Computed values

CuNiFe (space group P3m1)
functional: GGA-PBEsol
a: 2.483 Å
length of lattice vector c: 6.150 Å

Al2PAs (space group R3m)
functional: GGA-PBE
a: 3.975 Å
length of lattice vector c: 38.97 Å

InScYN3 (space group Imm2)
functional: GGA-PBEsol
a: 3.305 Å
cell parameter along the b axis: 4.686 Å
length of lattice vector c: 9.806 Å
mass density: 6.358 g cm⁻³
mean nearest-neighbour distance: 2.282 Å
minimum nearest-neighbour distance: 2.241 Å

CaFCl (space group Pmmn), Se_Cl, 12.5% Se doping, +1.2% biaxial strain in the (100) plane
functional: GGA-PBE
a: 3.912 Å
cell parameter along the b axis: 3.952 Å
length of lattice vector c: 7.042 Å
mean dopant–neighbour distance over the 13 closest atoms: 3.217 Å
lattice volume change on a per-atom basis: 0.891 %